Calculations on Nb5Pd (space group Cmmm) (no spin) with r2SCAN meta-GGA yield a mass per unit volume of 9.03 g/cc, a cohesive energy (E$_{coh}$) of 6.11 eV atom⁻¹ and a Fermi-level density of states of 0.743 per eV per atom.
With DFT (PBEsol), we obtain for Co$_{2}$RhSb$_{3}$ (space group P6$_{3}$/mmc) a mass per unit volume of 9.51 g/cc and a Fermi-level density of states of 0.55 per eV per atom.
Calculations on MgSiO$_{3}$ (space group P2$_{1}$/c) with r2SCAN meta-GGA yield a mass per unit volume of 3.03 g/cc, a ΔE vs. competing phases of 229 meV per atom and a cohesive energy (E$_{coh}$) of 5.82 eV atom⁻¹. Experiment gives MgSiO3 (enstatite, orthorhombic, Pbca) a density of 3.2 g/cm³.
With r2SCAN meta-GGA, we obtain for SrTiC (space group P42/m) a mass per unit volume of 3.78 g/cc, a ΔE vs. competing phases of 384 meV per atom, a cohesive energy (E$_{coh}$) of 4.97 eV atom⁻¹ and a Fermi-level density of states of 0.48 per eV per atom.
With r2SCAN+rVV10, we obtain for PtMoO$_{5}$ (space group P$\bar{1}$) (non-spin-polarized) a mass per unit volume of 7.74 g/cc and a cohesive energy (E$_{coh}$) of 5.23 eV atom⁻¹.
Calculations on Mn$_{2}$Au$_{3}$Si (space group P2$_{1}$/m) with r2SCAN meta-GGA yield a mass per unit volume of 12.29 g/cc, a ΔE vs. competing phases of 107 meV per atom, a cohesive energy (E$_{coh}$) of 3.74 eV atom⁻¹ and a Fermi-level density of states of 0.27 per eV per atom.
Calculations on Co$_{3}$GaGe$_{3}$ (space group C2) with r2SCAN meta-GGA yield a mass per unit volume of 8.08 g/cc, a cohesive energy (E$_{coh}$) of 4.13 eV atom⁻¹ and a Fermi-level density of states of 0.09 per eV per atom.
Calculations on LaCrCo$_{8}$Si$_{4}$ (space group I4/mcm) with r2SCAN meta-GGA yield a mass per unit volume of 7.35 g/cc, a ΔE vs. competing phases of 63 meV per atom, a cohesive energy (E$_{coh}$) of 4.90 eV atom⁻¹ and a Fermi-level density of states of 0.36 per eV per atom.
Calculations on KCu$_{2}$As (space group I4$_{1}$/amd) with r2SCAN+rVV10 yield a mass per unit volume of 4.06 g/cc, a ΔE vs. competing phases of 186 meV per atom and a cohesive energy (E$_{coh}$) of 3.17 eV atom⁻¹.
Calculations on YAlAs$_{2}$ (space group Pmn2$_{1}$) with r2SCAN+rVV10 yield a mass per unit volume of 4.65 g/cc, a ΔE vs. competing phases of 25 meV per atom, a cohesive energy (E$_{coh}$) of 4.75 eV atom⁻¹ and a Fermi-level density of states of 0.05 per eV per atom.
With r2SCAN+rVV10, we obtain for AuScTe$_{3}$ (space group P2/m) a mass per unit volume of 7.06 g/cc, a ΔE vs. competing phases of 142 meV per atom, a cohesive energy (E$_{coh}$) of 3.72 eV atom⁻¹ and a Fermi-level density of states of 0.23 per eV per atom.
Calculations on CuWNO$_{6}$ (space group P$\bar{1}$) with r2SCAN+rVV10 yield a mass per unit volume of 4.12 g/cc, a ΔE vs. competing phases of 122 meV per atom and a cohesive energy (E$_{coh}$) of 5.02 eV atom⁻¹.